Calculated properties

## Ru(0001) (bare) versus SiOCH, represented by methylated amorphous SiO2 with 2.8 Si–CH3 and 1.4 OH per nm², initial uptake of bis(2,4-dimethylpentadienyl)ruthenium after the inhibitor bis(dimethylamino)dimethylsilane (100 Pa; a layer with a one-molecule gap in each cell wherever it stays, which leaves SiOCH with none), 10 Pa precursor partial pressure
transition-state theory on optB88-vdW//r2SCAN+rVV10 (no better than guessing on published processes) results
remark: r2SCAN+rVV10 missed its lab check on sticking probabilities; first steps on ideal surfaces, not a film's selectivity; one patch of a glass that a learned potential made; the slab may have a lower form; this approach missed its lab check on selectivity; uptake on Ru(0001) may be too high; uptake on SiOCH may be too low
log10[uptake rate on Ru(0001) / uptake rate on SiOCH] at 150 °C: 7.7
log10[uptake rate on Ru(0001) / uptake rate on SiOCH] at 250 °C: 6.9
log10[uptake rate on Ru(0001) / uptake rate on SiOCH] at 350 °C: 5.8